First-principles data

compound  case  theory  remark  ¹⁷O quadrupole coupling C_Q (eQV_zz/h) [MHz]
a-In–Ga–Zn–O with cation ratio In:Ga:Zn = 2:1:1  O atom (bonded to 2 In and 1 Ga; 3.75 Å from the defect) at an O vacancy holding one H (charge -1; as H on metal; the missing O was bonded to 2 In and 1 Ga; nearest metals In at 2.0 Å, In at 2.1 Å, Ga at 2.1 Å, Zn at 2.7 Å and Zn at 3.2 Å)  HSE06 on r2SCAN geometries  such values missed their lab check; a learned potential made the glass; it may ionize in a larger cell; metals trap two of the electrons, and in HSE06 such forms are almost never as stable as charge +1  5.35